When CoNiGeSi3 (R3m) (+1.6% uniaxial strain along [0001]) is calculated with r2SCAN, the lattice constant a is 3.799 angstrom, the unit-cell parameter c is 19.11 angstrom, the calculated density is 5.724 g/cm³, the average nearest-neighbor distance ⟨d_NN⟩ is 2.314 angstrom, the min. Ni–1NN distance is 2.349 angstrom and the maximum first-shell bond length around nickel is 2.518 angstrom.

When Sn2Ge2S3Se (#8) (-1% (001) biaxial strain) is calculated with PBEsol, the lattice constant a is 13.16 angstrom, the b lattice parameter is 3.910 angstrom, the unit-cell parameter c is 6.991 angstrom, the calculated density is 5.242 g/cm³, the average nearest-neighbor distance ⟨d_NN⟩ is 2.639 angstrom and the min. Ge–1NN distance is 2.500 angstrom.